Calculated properties

* CuScSe2 in I-42d: DFT (PBEsol) (remark: doubtful) total (electronic + ionic) dielectric constant 12
* orthorhombic CGe2N4 in No. 41, lattice parameters set to Si2CN4 values: DFT (r2SCAN) total (electronic + ionic) dielectric constant 8
* KAuI2 in P63/mmc: DFT (PBEsol) total (electronic + ionic) dielectric constant 4
* β′-molybdic anhydride, biaxial ε∥ = +2%, (001) plane: DFT (PBEsol) (remark: doubtful) total (electronic + ionic) dielectric constant 44 [experimental value: unstrained MoO3 (Pnma): static permittivity = 35 (298 K)]
* rhombohedral BBr2KMgO3Zn in No. 146: DFT (PBEsol) total (electronic + ionic) dielectric constant 5
* rhombohedral AsI6Li2Tl in No. 148: DFT (r2SCAN) total (electronic + ionic) dielectric constant 21
* B8 magnesium telluride, +1.5% (0001) biaxial strain, out-of-plane dimension fixed: r²SCAN+D3(BJ)-ATM total (electronic + ionic) dielectric constant 19 [experimental value: unstrained MgTe (β, wurtzite, P63mc): static permittivity = 6.1]
* monoclinic Ge2Mg3O8Zn in No. 8: DFT (PBEsol) total (electronic + ionic) dielectric constant 19
* CaMg5Se6 in C2/m, at 2 GPa: DFT (r2SCAN) total (electronic + ionic) dielectric constant 15
* orthorhombic cadmium aluminum oxide in No. 62: r²SCAN+D3(BJ) total (electronic + ionic) dielectric constant 12
* Zn3HgW2O8 in P1: DFT (PBEsol) total (electronic + ionic) dielectric constant 20
* monoclinic barium strontium magnesium arsenide (BaSr3Mg2As4) in No. 8: DFT (r2SCAN) total (electronic + ionic) dielectric constant 15
* tetragonal barium lead oxide (BaPb3O4) in No. 107, uniaxially strained by +0.75% along [100]: DFT (PBEsol) total (electronic + ionic) dielectric constant 18
* 33R-carborundum, biaxial ε∥ = -0.5%, (11-20) plane: DFT (PBEsol) total (electronic + ionic) dielectric constant 11 [experimental value: unstrained SiC (hexagonal (α), P63mc): static permittivity = 10]
* alpha-tellurium(IV) oxide, uniaxially strained by -1.2% along [100]: DFT (r2SCAN) total (electronic + ionic) dielectric constant 21 [experimental value: unstrained TeO2 (P41212): static permittivity = 23.4 (single crystal, 298 K)]
* tetragonal ClO3ScSr2 in No. 129, uniaxially strained by -3% along [110]: DFT (PBEsol) total (electronic + ionic) dielectric constant 28
* orthorhombic barium lanthanum sodium sulfide (BaLaNaS3) in No. 63: DFT (PBEsol) total (electronic + ionic) dielectric constant 19
* cubic radium zirconium oxide (RaZrO3) in No. 221: DFT (PBEsol) total (electronic + ionic) dielectric constant 53
* tetragonal ordered In0.2Al0.8Sb in No. 119, biaxial ε∥ = -1.6%, (001) plane: DFT (PBEsol) (remark: doubtful) total (electronic + ionic) dielectric constant 14
* rhombohedral H4SY2 in No. 166: DFT (PBEsol) (remark: doubtful) total (electronic + ionic) dielectric constant 17
* LiBiOSe in P4/nmm, -2.25% biaxial strain in the (001) plane: r²SCAN+D3(BJ) total (electronic + ionic) dielectric constant 45
* orthorhombic indium(II) selenide in No. 58: DFT (PBEsol) (remark: doubtful: it relaxed to a cell whose proportions differ from the given one's by over 8%) total (electronic + ionic) dielectric constant 25 [experimental value: InSe (phase not stated): static permittivity = 10.6]
* tetragonal MgN4Sc2Si in No. 121, lattice parameters set to MgGa2SiN4 values: DFT (r2SCAN) total (electronic + ionic) dielectric constant 10
* monoclinic thallium(I) hexafluoroantimonate in No. 12, biaxial ε∥ = +0.5%, (001) plane: DFT (PBEsol) total (electronic + ionic) dielectric constant 7
* rhombohedral lutetium rhodium fluoride (LuRhF6) in No. 148: DFT (r2SCAN) total (electronic + ionic) dielectric constant 6
* thortveitite-type lutetium disilicate, biaxial ε∥ = +1.5%, (100) plane: DFT (PBEsol) total (electronic + ionic) dielectric constant 9
* orthorhombic strontium platinum oxide (SrPtO3) in No. 63: DFT (PBEsol) (remark: doubtful) total (electronic + ionic) dielectric constant 13
* rhombohedral barium calcium bismuth bromide (BaCaBiBr) in No. 166: DFT (PBEsol) total (electronic + ionic) dielectric constant 11
* Ba2Ag2SeTeF2 in P4mm: DFT (PBEsol) total (electronic + ionic) dielectric constant 15
* rhombohedral rubidium indium oxide (RbInO2) in No. 166, lattice parameters set to KInO2 values: DFT (r2SCAN) total (electronic + ionic) dielectric constant 9
* orthorhombic GeO8SiSr4 in No. 22: DFT (r2SCAN) total (electronic + ionic) dielectric constant 8
* AuBO2 in Cc: DFT (r2SCAN) total (electronic + ionic) dielectric constant 5